Calculated properties

crystal	system	theory	remark	result
a-InGaZnO (In:Ga:Zn = 3:1:2)	defect-free	r2SCAN ΔSCF	such values missed their lab check; a learned potential made the glass	change in the mean binding-energy difference O 1s less In 3d (relative to crystalline In2O3, highest of 7 quenched samples) 0.12 eV; 1 × standard deviation of the change in the average binding-energy difference, O 1s minus In 3d, over 7 melt-quenched models 0.06 eV; change in the mean binding-energy difference O 1s less Zn 2p (relative to crystalline ZnO, mean over 7 quenched samples) -0.41 eV; change in the mean binding-energy difference O 1s less Zn 2p (relative to crystalline ZnO, lowest of 7 quenched samples) -0.47 eV; change in the mean binding-energy difference O 1s less Zn 2p (relative to crystalline ZnO, highest of 7 quenched samples) -0.31 eV; 1 × standard deviation of the change in the average binding-energy difference, O 1s minus Zn 2p, over 7 melt-quenched models 0.06 eV
amorphous InGaZnO4 of low density (4.75 g/cm³)	defect-free, quenched sample 1	LAK ΔSCF on r2SCAN geometries	such values missed their lab check; a learned potential made the glass	avg. O 1s − In 3d BE separation shift (sample minus In$_{2}$O$_{3}$ crystal) 0.08 eV; shift in the mean binding-energy separation (O 1s minus Ga 2p) with respect to crystalline β-Ga$_{2}$O$_{3}$ -0.25 eV; avg. O 1s − Zn 2p BE separation shift (sample minus ZnO crystal) -0.38 eV
a-InGaZnO (In:Ga:Zn = 1:1:4)	defect-free, quenched sample 2	HSE06 ΔSCF on r2SCAN geometries	such values missed their lab check; a learned potential made the glass	avg. O 1s − In 3d BE separation shift (sample minus In$_{2}$O$_{3}$ crystal) 0.15 eV; shift in the mean binding-energy separation (O 1s minus Ga 2p) with respect to crystalline β-Ga$_{2}$O$_{3}$ -0.45 eV; avg. O 1s − Zn 2p BE separation shift (sample minus ZnO crystal) -0.29 eV
a-InGaZnO (In:Ga:Zn = 1:2:1)	defect-free, quenched sample 4	LAK ΔSCF on r2SCAN geometries	such values missed their lab check; a learned potential made the glass	avg. O 1s − In 3d BE separation shift (sample minus In$_{2}$O$_{3}$ crystal) 0.12 eV; shift in the mean binding-energy separation (O 1s minus Ga 2p) with respect to crystalline β-Ga$_{2}$O$_{3}$ -0.22 eV; avg. O 1s − Zn 2p BE separation shift (sample minus ZnO crystal) -0.18 eV